Computed values

LAK on r2SCAN geometries predicts that an In atom (bonded to 6 O at 2.14 to 2.28 Å) (the higher in coupling of 2 such) in amorphous indium-zinc oxide (2:1 In:Zn) (quenched structure 6, no defects) (remark: such values missed their lab check, which had only other elements; a learned potential made the glass) has a quadrupole coupling constant C_Q of ¹¹⁵In of 185 MHz.

HSE06 on r2SCAN geometries predicts that an In atom (bonded to 6 O; 3.67 Å from the defect) at an O vacancy (charge 0; the missing O was bonded to 4 In; nearest metals In at 1.7 Å, In at 2.0 Å, In at 2.3 Å, In at 2.7 Å and In at 3.4 Å) in non-crystalline In2O3 (remark: such values missed their lab check, which had only other elements; a learned potential made the glass) has a quadrupole coupling constant C_Q of ¹¹⁵In of 138 MHz.

LAK on r2SCAN geometries gives an In atom (bonded to 5 O; 3.94 Å from the defect) at an O vacancy with one H 2.4 Å away (charge -1; as H on metal; the missing O was bonded to 1 Ga and 2 Zn; the metals nearest to the vacant site are Zn at 1.5 Å, Ga at 1.6 Å, Zn at 1.6 Å, Zn at 3.5 Å and Ga at 3.6 Å) in low-density a-InGaZnO4 model with ρ = 5.24 g·cm⁻³ (remark: such values missed their lab check, which had only other elements; a learned potential made the glass; metals trap two of the electrons, and in HSE06 such forms are almost never as stable as charge +1) a quadrupole coupling constant C_Q of ¹¹⁵In of -205 MHz.

DFT (r2SCAN) predicts that an In atom (bonded to 6 O; 3.87 Å from the defect) at an O vacancy holding one H (charge +1; as H on metal; the missing O was bonded to 1 In and 2 Ga; nearest metals Ga at 1.9 Å, Ga at 2.5 Å, In at 2.6 Å, In at 2.9 Å and Ga at 3.6 Å) in amorphous indium-gallium oxide (2:1 In:Ga) (remark: such values missed their lab check, which had only other elements; a learned potential made the glass) has a quadrupole coupling constant C_Q of ¹¹⁵In of 145 MHz and a quadrupolar asymmetry parameter η_Q of 0.70.

DFT (r2SCAN) gives an In atom (bonded to 5 O; 3.69 Å from the defect) at interstitial H (charge -1; as a hydroxyl; nearest metals In at 2.5 Å, In at 2.6 Å, In at 2.8 Å, In at 2.9 Å and In at 3.3 Å) in amorphous indium-zinc oxide (1:2 In:Zn) (remark: such values missed their lab check, which had only other elements; a learned potential made the glass; metals trap two of the electrons, and in HSE06 such forms are almost never as stable as charge +1; includes a lasting rearrangement of the glass) a quadrupole coupling constant C_Q of ¹¹⁵In of -165 MHz and a quadrupolar asymmetry parameter η_Q of 0.64.

HSE06 on r2SCAN geometries predicts that an In atom (with a share of the trapped electrons; neighbours O at 2.08, 2.09 and 2.24 Å; nearest metal In at 2.92 Å; 1.36 Å from the defect) at an O vacancy (charge 0; the missing O was bonded to 4 In; nearest metals In at 1.4 Å, In at 2.1 Å, In at 2.2 Å, In at 2.5 Å and In at 3.8 Å) in a-In–Ga–Zn–O with cation ratio In:Ga:Zn = 10:1:1 (remark: such values missed their lab check, which had only other elements; a learned potential made the glass; it may ionize in a larger cell) has a quadrupole coupling constant C_Q of ¹¹⁵In of 293 MHz and a quadrupolar asymmetry parameter η_Q of 0.49.

LAK on r2SCAN geometries gives an In atom (bonded to 4 O; to 5 O without the defect; 2.29 Å from the defect) at an O vacancy (charge 0; the missing O was bonded to 2 In and 1 Ga; nearest metals In at 1.6 Å, Ga at 1.6 Å, In at 2.3 Å, In at 3.2 Å and Ga at 3.5 Å) in amorphous In-Ga oxide (In:Ga = 3:1) (remark: such values missed their lab check, which had only other elements; a learned potential made the glass) a quadrupole coupling constant C_Q of ¹¹⁵In of -361 MHz.

HSE06 on r2SCAN geometries predicts that an In atom (bonded to 6 O; to 5 O without the defect; 3.09 Å from the defect) at an O vacancy (charge +2; the missing O was bonded to 1 Ga and 3 Zn; nearest metals Ga at 1.8 Å, Zn at 2.0 Å, Zn at 2.3 Å, Zn at 2.5 Å and Ga at 2.9 Å) in a-In–Ga–Zn–O with cation ratio In:Ga:Zn = 1:1:4 (remark: such values missed their lab check, which had only other elements; a learned potential made the glass) has a quadrupole coupling constant C_Q of ¹¹⁵In of 295 MHz.

DFT (r2SCAN) gives an In atom (bonded to 5 O; to 6 O without the defect; 2.34 Å from the defect) at an O vacancy (charge +2; the missing O was bonded to 2 In and 2 Zn; nearest metals Zn at 2.1 Å, In at 2.3 Å, Zn at 2.5 Å, In at 3.0 Å and In at 3.6 Å) in amorphous indium-zinc oxide (1:1 In:Zn) (remark: such values missed their lab check, which had only other elements; a learned potential made the glass; includes a lasting rearrangement of the glass) a quadrupole coupling constant C_Q of ¹¹⁵In of 297 MHz and a quadrupolar asymmetry parameter η_Q of 0.47.

DFT (r2SCAN) gives an In atom (neighbours O at 2.02, 2.07, 2.26 and 2.27 Å; H at 1.79 Å; nearest metal Zn at 3.31 Å; 1.79 Å from the defect) at an O vacancy holding two H (charge +2; as one H on metal and a hydroxyl; the missing O was bonded to 2 In, 1 Ga and 1 Zn; nearest metals In at 2.2 Å, Zn at 2.2 Å, In at 2.3 Å, Ga at 2.3 Å and In at 3.4 Å) in a-In–Ga–Zn–O with cation ratio In:Ga:Zn = 5:1:3 (remark: such values missed their lab check, which had only other elements; a learned potential made the glass) a quadrupole coupling constant C_Q of ¹¹⁵In of 247 MHz and a quadrupolar asymmetry parameter η_Q of 0.07.

HSE06 on r2SCAN geometries gives an In atom (bonded to 6 O; to 5 O without the defect; 3.48 Å from the defect) at an O vacancy (charge +2; the missing O was bonded to 3 In and 1 Zn; nearest metals In at 2.0 Å, Zn at 2.3 Å, In at 2.4 Å, In at 2.7 Å and In at 3.5 Å) in amorphous In-Zn oxide (In:Zn = 1:3) (remark: such values missed their lab check, which had only other elements; a learned potential made the glass; includes a lasting rearrangement of the glass) a quadrupole coupling constant C_Q of ¹¹⁵In of -246 MHz.

LAK on r2SCAN geometries predicts that an In atom (bonded to 5 O; 3.63 Å from the defect) at interstitial H (charge -1; as H on metal; nearest metals In at 1.8 Å, In at 2.3 Å, In at 2.5 Å, In at 3.1 Å and In at 3.1 Å) in amorphous indium-zinc oxide (5:1 In:Zn) (remark: such values missed their lab check, which had only other elements; a learned potential made the glass; usually not the lowest form at this charge; includes a lasting rearrangement of the glass) has a quadrupole coupling constant C_Q of ¹¹⁵In of -178 MHz.

LAK on r2SCAN geometries gives an In atom (with a share of the trapped electrons; neighbours O at 2.06, 2.13 and 2.15 Å; nearest metal In at 2.84 Å; 3.14 Å from the defect) at interstitial H (charge -1; as a hydroxyl; nearest metals Zn at 2.5 Å, Zn at 2.6 Å, In at 2.7 Å, In at 2.8 Å and In at 3.1 Å) in a-In–Ga–Zn–O with cation ratio In:Ga:Zn = 1:3:6 (remark: such values missed their lab check, which had only other elements; a learned potential made the glass; metals trap two of the electrons, and in HSE06 such forms are almost never as stable as charge +1) a quadrupole coupling constant C_Q of ¹¹⁵In of 326 MHz and a quadrupolar asymmetry parameter η_Q of 0.19.

LAK on r2SCAN geometries gives an In atom (bonded to 6 O at 2.12 to 2.39 Å) in amorphous indium-gallium oxide (1:2 In:Ga) (quenched structure 3, no defects) (remark: such values missed their lab check, which had only other elements; a learned potential made the glass; the sign means little, as η is near 1) a quadrupole coupling constant C_Q of ¹¹⁵In of -137 MHz.

HSE06 on r2SCAN geometries predicts that an In atom (with a share of the trapped electrons; neighbours O at 2.17, 2.24, 2.27, 2.28 and 2.42 Å; nearest metal Zn at 2.87 Å; 4.22 Å from the defect) at interstitial H (charge -1; as a hydroxyl; nearest metals Zn at 2.3 Å, Zn at 2.4 Å, Ga at 2.7 Å, Zn at 2.9 Å and Ga at 3.0 Å) in a-In–Ga–Zn–O with cation ratio In:Ga:Zn = 2:1:3 (remark: such values missed their lab check, which had only other elements; a learned potential made the glass; it may ionize in a larger cell; metals trap two of the electrons, and in HSE06 such forms are almost never as stable as charge +1) has a quadrupole coupling constant C_Q of ¹¹⁵In of 203 MHz and a quadrupolar asymmetry parameter η_Q of 0.78.

LAK on r2SCAN geometries predicts that an In atom (bonded to 5 O and 1 H; to 5 O without the defect; 1.99 Å from the defect) at an O vacancy holding one H (charge -1; as H on metal; the missing O was bonded to 1 In and 2 Ga; nearest metals Ga at 1.6 Å, Ga at 1.6 Å, In at 2.3 Å, In at 3.4 Å and Ga at 3.6 Å) in amorphous In-Ga oxide (In:Ga = 1:1) (remark: such values missed their lab check, which had only other elements; a learned potential made the glass; metals trap two of the electrons, and in HSE06 such forms are almost never as stable as charge +1) has a quadrupole coupling constant C_Q of ¹¹⁵In of -268 MHz.

HSE06 on r2SCAN geometries predicts that an In atom (neighbours O at 2.13, 2.16, 2.18, 2.19, 2.26 and 2.26 Å; nearest metal Zn at 2.86 Å; 2.67 Å from the defect) at interstitial H (charge +1; as a hydroxyl; nearest metals Ga at 2.6 Å, Zn at 2.6 Å, In at 2.7 Å, In at 2.7 Å and In at 2.7 Å) in a-In–Ga–Zn–O with cation ratio In:Ga:Zn = 2:3:1 (remark: such values missed their lab check, which had only other elements; a learned potential made the glass; the structure isn't a minimum in HSE06; includes a lasting rearrangement of the glass) has a quadrupole coupling constant C_Q of ¹¹⁵In of 159 MHz and a quadrupolar asymmetry parameter η_Q of 0.56.

DFT (r2SCAN) predicts that an In atom (bonded to 5 O and 1 H; to 6 O without the defect; 1.95 Å from the defect) at an O vacancy holding one H (charge -1; as H on metal; the missing O was bonded to 4 In; nearest metals In at 1.9 Å, In at 2.1 Å, In at 2.4 Å, In at 2.9 Å and Ga at 3.5 Å) in amorphous In-Ga-Zn oxide (In:Ga:Zn = 3:2:1) (remark: such values missed their lab check, which had only other elements; a learned potential made the glass; it may ionize in a larger cell; metals trap two of the electrons, and in HSE06 such forms are almost never as stable as charge +1) has a quadrupole coupling constant C_Q of ¹¹⁵In of 235 MHz and a quadrupolar asymmetry parameter η_Q of 0.58.

LAK on r2SCAN geometries predicts that an In atom (neighbours O at 2.05, 2.17, 2.26 and 2.31 Å; H at 1.75 Å; nearest metal Ga at 2.92 Å; 1.75 Å from the defect) at an O vacancy holding one H (charge -1; as H on metal; the missing O was bonded to 2 In and 1 Ga; nearest metals Zn at 1.6 Å, Ga at 1.7 Å, In at 2.3 Å, In at 2.5 Å and In at 3.7 Å) in a-In–Ga–Zn–O with cation ratio In:Ga:Zn = 1:2:1 (remark: such values missed their lab check, which had only other elements; a learned potential made the glass; metals trap two of the electrons, and in HSE06 such forms are almost never as stable as charge +1) has a quadrupole coupling constant C_Q of ¹¹⁵In of -409 MHz and a quadrupolar asymmetry parameter η_Q of 0.70.

HSE06 on r2SCAN geometries predicts that an In atom (bonded to 6 O; 3.94 Å from the defect) at interstitial H (charge -1; as H on metal; nearest metals Ga at 1.6 Å, In at 2.8 Å, In at 3.1 Å, In at 3.3 Å and Ga at 3.3 Å) in a-In–Ga–Zn–O with cation ratio In:Ga:Zn = 4:1:1 (remark: such values missed their lab check, which had only other elements; a learned potential made the glass; usually not the lowest form at this charge) has a quadrupole coupling constant C_Q of ¹¹⁵In of -171 MHz.

HSE06 on r2SCAN geometries predicts that an In atom (neighbours O at 2.15, 2.18, 2.20, 2.23 and 2.27 Å; H at 1.96 Å; nearest metal Zn at 3.01 Å; 1.96 Å from the defect) at an O vacancy holding one H (charge +1; as H on metal; the missing O was bonded to 3 In; nearest metals In at 2.1 Å, In at 2.3 Å, In at 2.5 Å, Zn at 3.4 Å and In at 3.5 Å) in amorphous In-Ga-Zn oxide (In:Ga:Zn = 5:1:6) (remark: such values missed their lab check, which had only other elements; a learned potential made the glass) has a quadrupole coupling constant C_Q of ¹¹⁵In of 144 MHz and a quadrupolar asymmetry parameter η_Q of 0.14.

LAK on r2SCAN geometries gives an In atom (bonded to 6 O at 2.09 to 2.52 Å) in amorphous indium-gallium oxide (1:5 In:Ga) (quenched structure 5, no defects) (remark: such values missed their lab check, which had only other elements; a learned potential made the glass) a quadrupole coupling constant C_Q of ¹¹⁵In of 242 MHz.

r2SCAN with semicore states predicts that an In atom (bonded to 5 O at 2.08 to 2.28 Å) in amorphous indium-zinc oxide (1:5 In:Zn) (quenched structure 5, no defects) (remark: such values missed their lab check, which had only other elements; a learned potential made the glass) has a quadrupole coupling constant C_Q of ¹¹⁵In of 384 MHz.

LAK on r2SCAN geometries gives an In atom (bonded to 6 O; 3.68 Å from the defect) at an O vacancy holding one H (charge +1; as H on metal; the missing O was bonded to 2 In and 1 Ga; nearest metals In at 2.0 Å, Ga at 2.0 Å, In at 2.1 Å, Ga at 3.2 Å and Zn at 3.6 Å) in a-In–Ga–Zn–O with cation ratio In:Ga:Zn = 2:1:2 (remark: such values missed their lab check, which had only other elements; a learned potential made the glass; includes a lasting rearrangement of the glass) a quadrupole coupling constant C_Q of ¹¹⁵In of -296 MHz.